When Cs2CuP [Cmcm] is calculated with hybrid DFT (HSE06), the calculated band gap is 1.63 eV.
We ran hybrid DFT (HSE06) on KBSe3 [Cc, No. 9] and found that its calculated band gap is 2.33 eV.
When MnTa2O5F2 [I-4m2, No. 119] is calculated with r2SCAN+U, the calculated band gap is 2.72 eV.
We ran DD-r2SCANH with spin-orbit coupling on Rb2RaSiS4 [I-42m, No. 121] and found that its calculated band gap is 4.91 eV.